1. Al diffusion along the (20-21)[1-210] symmetric tilt grain boundary in hcp Ru: PBEsol (remark: the same calculation in r2SCAN missed its lab check) activation energy including any defect formation (along [1-210]) 3.20 eV, activation energy including any defect formation (along [10-1-4]) 4.75 eV, activation energy in the easiest direction minus the bulk's -1.84 eV, activation energy in the easiest direction minus the bulk's, plus the segregation energy -2.47 eV
2. β-Si3N4(0001) (NH2: 6.0 nm⁻², NH: 6.0 nm⁻²), band of the C-C stretch of CH2 bonded to C and Si (mixed with the rock of CH3 bonded to C; C-C stretch of CH3 bonded to C; the lower in wavenumber of 2 such; one mode per cell) at the reacting site after the step N-H* + Si(nPr)Cl3 → N-Si(nPr)Cl2* + HCl, 1.5 nm² cell: rev-vdW-DF2 (remark: such values missed their lab check in r2SCAN+rVV10; the product may have lower forms) harmonic wavenumber 883 cm-1
3. amorphous Ga-Zn oxide (Ga:Zn = 5:1), Ga atom (with a share of the trapped electrons; neighbours O at 1.85, 1.90 and 1.95 Å; nearest metal Ga at 2.39 Å; 1.49 Å from the defect) at an O vacancy (charge 0; the missing O was bonded to 3 Ga; nearest metals Ga at 1.5 Å, Ga at 1.6 Å, Ga at 2.8 Å, Ga at 3.1 Å and Ga at 3.7 Å): HSE06 on r²SCAN geometries (remark: such values missed their lab check; a learned potential made the glass) quadrupole coupling C_Q of ⁷¹Ga -29.6 MHz, field-gradient asymmetry η 0.60
4. α-cristobalite SiO2(101) slab with 4.9 single Si–OH groups per square nanometer of surface, reaction O-Si(OH)(OEt)2* + H2O → O-Si(OH)2(OEt)* + EtOH (co-reactant's ligand exchange; following O-H* + Si(OEt)4 → O-Si(OEt)3* + EtOH and then O-Si(OEt)3* + H2O → O-Si(OH)(OEt)2* + EtOH; the grafted Si is bonded to one O of the surface), 1.63 nm² cell: transition-state theory on RPBE//r²SCAN+rVV10 (remark: r2SCAN+rVV10 missed its lab check on barriers; a higher saddle may lie on the way) log10 of the rate of crossing the barrier in s⁻¹ (from the gas at 1 Torr, per free site, 100 °C) -13.0, log10 of the rate of crossing the barrier in s⁻¹ (from the gas at 1 Torr, per free site, 200 °C) -10.1, log10 of the rate of crossing the barrier in s⁻¹ (from the gas at 1 Torr, per free site, 300 °C) -8.2, log10 of the rate of crossing the barrier in s⁻¹ (from the gas at 1 Torr, per free site, 400 °C) -6.8, log10 of the rate constant of crossing the barrier in s⁻¹ (from the adsorbed state, 100 °C) -4.9, log10 of the rate constant of crossing the barrier in s⁻¹ (from the adsorbed state, 200 °C) -1.4